Calculated properties

formula & symmetry & theory & result \\
\hline
Ni$_{15}$ZnSn$_4$ & P4/mmm & r2SCAN & electron occupation of the 3d subshell per nickel atom 8.9; normalized first moment of the occupied Ni 3d projected density of states about E$_F$ -1.78 eV; electron occupation of the 3d subshell per zinc atom 10; normalized first moment of the occupied Zn 3d projected density of states about E$_F$ -7.18 eV; electron occupation of the 5s subshell per tin atom 1.5; normalized first moment of the occupied Sn 5s projected density of states about E$_F$ -8.52 eV \\
Fr$_2$RaU$_2$O$_7$ & I4/mmm & r2SCAN+U shifted to the HSE06 gap & long-wavelength limit of the optical refractive index n$_∞$ 1.97; optical dielectric constant 3.87; refractive index at 589 nm 2.01; static electronic birefringence 0.051; birefringence at 589 nm 0.051; constringence 34 \\
MgZrTi$_2$N & P4/mmm & r2SCAN & ΔH$_f$ -0.77 eV/atom \\
Ca2AuAs & Amm2 & HSE06 & theoretical energy band gap 0.00 eV \\
KW$_2$O$_5$(AsO$_4$) & P2$_1$2$_1$2$_1$ & r2SCAN & electron density-of-states effective mass 3.5 m_e; effective DOS N$_c$ (T = 300 K) 1.7e+20 cm⁻³; energy separation between the two lowest conduction bands 0.00 eV; hole effective mass 4.4 m_e; density-of-states mass m$_d$* for holes 5.1 m_e; effective DOS N$_v$ (T = 300 K) 2.9e+20 cm⁻³ \\
CrMoO$_4$ & I4$_1$md & r2SCAN+U & electron density-of-states effective mass 3.0 m_e; effective DOS N$_c$ (T = 300 K) 1.3e+20 cm⁻³; separation between the lowest conduction band and the next one of the same spin 0.26 eV; spin splitting between the conduction band edges 0.85 eV; hole effective mass 1.8 m_e; density-of-states mass m$_d$* for holes 1.7 m_e \\
SrCa$_2$As$_2$ & P$\bar{3}$m1 & r2SCAN+rVV10 & 11 component of the elastic stiffness tensor in Voigt notation 76.0 GPa; 12 component of the elastic stiffness tensor in Voigt notation 33.2 GPa; 13 component of the elastic stiffness tensor in Voigt notation 28.6 GPa; 33 component of the elastic stiffness tensor in Voigt notation 48.9 GPa; 44 component of the elastic stiffness tensor in Voigt notation 34.0 GPa; 14 component of the elastic stiffness tensor in Voigt notation -5.1 GPa \\
TaIr & P2$_1$/m & r2SCAN & avg. Bader charge (Ta) 1.40 e; avg. Bader charge (Ir) -1.40 e \\
RbGdNiO$_3$ & Cmcm & r2SCAN+U & distance between the nearest nickel and oxygen atoms 1.91 Å; distance between the nearest gadolinium and oxygen atoms 2.31 Å; distance between the nearest rubidium and oxygen atoms 2.99 Å \\
Y5Sc & Amm2 & r2SCAN & 11 component of the elastic stiffness tensor in Voigt notation 82.5 GPa; 12 component of the elastic stiffness tensor in Voigt notation 18.5 GPa; 13 component of the elastic stiffness tensor in Voigt notation 18.6 GPa; 22 component of the elastic stiffness tensor in Voigt notation 83.6 GPa; 23 component of the elastic stiffness tensor in Voigt notation 30.6 GPa; 33 component of the elastic stiffness tensor in Voigt notation 84.5 GPa \\
Y$_2$RuSn$_2$ & C2/m & r2SCAN & unscreened plasma energy of the conduction electrons 2.74 eV; smallest principal value of unscreened ħω_p 1.71 eV; position of the lowest plasmon resonance 14.51 eV; solar absorptance of an opaque sample 49 %; daylight transmission at 10 nm thickness 31 %; spectral width of the hyperbolic regime 0.00 eV \\
BaPtPb$_3$ & I4mm & r2SCAN & R(450 nm) 54 %; R(550 nm) 57 %; R(633 nm) 58 %; R(650 nm) 59 % \\
SnIrSe & P21/c & r2SCAN & energy above the ground-state hull 11 meV atom⁻¹; cohesive energy of the solid 4.76 eV/atom; calculated density 10.59 g cm⁻³; ΔH$_f$ (incl. SOC) -0.445 eV/atom \\
LiCu$_6$Al & P$\bar{6}$m2 & r2SCAN & mean Li Bader volume 3.0 Å^3; mean Cu Bader volume 14.1 Å^3; mean Al Bader volume 7.0 Å^3 \\
Sc$_6$Te$_2$S & C2/m & r2SCAN & Sc 3d PDOS at E$_F$ (states/eV/Sc atom) 0.92; Te 5s PDOS at E$_F$ (states/eV/Te atom) 0.008; Te 5p PDOS at E$_F$ (states/eV/Te atom) 0.056; S 3p PDOS at E$_F$ (states/eV/S atom) 0.042 \\
ZrSe & P6$_3$/mmc & r2SCAN & ħω_p 3.36 eV; RMS Fermi velocity 4.72 ×10⁵ m/s; interconnect figure of merit ρλ 24.7 ×10⁻¹⁶ Ω m²; lowest plasma frequency ω$_p$ 3.31 eV; max. plasma freq. 3.45 eV; ρλ product along the best axis 24.0 ×10⁻¹⁶ Ω m² \\
LiNpTiS$_4$ & Imma & r2SCAN & ρλ product along the least favorable axis 277 ×10⁻¹⁶ Ω m²; degree of transport spin polarisation 100 % \\
NaLi$_2$AsS$_4$ & I$\bar{4}$2m & r2SCAN & Na-site V$_{zz}$ 0.58 ×10²¹ V/m²; asymmetry parameter of the electric field gradient at Na 0.00; magnitude of the Na quadrupole coupling constant 1.46 MHz; highest pure quadrupole resonance frequency of sodium 0.731 MHz; Li-site V$_{zz}$ 0.123 ×10²¹ V/m²; asymmetry parameter of the electric field gradient at Li 0.00 \\
chromium(II) phosphate (Cr$_3$(PO$_4$)$_2$) & P2$_1$/c & r2SCAN+U & 46 component of the elastic stiffness tensor in Voigt notation -2.4 GPa \\
KCu$_2$VSe$_4$ & Ama2 & HSE06 & theoretical energy band gap 1.75 eV \\
Sr$_3$LaAl$_3$TaO$_{12}$ & Amm2 & r2SCAN & La-site V$_{zz}$ -4.15 ×10²¹ V/m²; asymmetry parameter of the electric field gradient at La 0.98; magnitude of the La quadrupole coupling constant 20.7 MHz; highest pure quadrupole resonance frequency of lanthanum 3.97 MHz; Ta-site V$_{zz}$ 4.46 ×10²¹ V/m²; asymmetry parameter of the electric field gradient at Ta 0.67 \\
La4Y3ScS8 & R-3m & r2SCAN & volume-normalized absorption cross section of a small nanosphere in water (400–700 nm) 54 μm²/μm³; volume-normalized absorption cross section of a small nanosphere in water (700–1350 nm) 5.5 μm²/μm³ \\
Rb$_2$Cu$_2$NiCl$_6$ & P$\bar{1}$ & r2SCAN+U+rVV10 & energy above the ground-state hull 37 meV atom⁻¹; calculated density 3.57 g cm⁻³ \\
KCoVS$_3$ & P2$_1$/m & r2SCAN & magnitude of the Co quadrupole coupling constant 20.2 MHz; highest pure quadrupole resonance frequency of cobalt 3.90 MHz; V-site V$_{zz}$ -6.33 ×10²¹ V/m²; asymmetry parameter of the electric field gradient at V 0.02; magnitude of the V quadrupole coupling constant 7.96 MHz; highest pure quadrupole resonance frequency of vanadium 1.71 MHz \\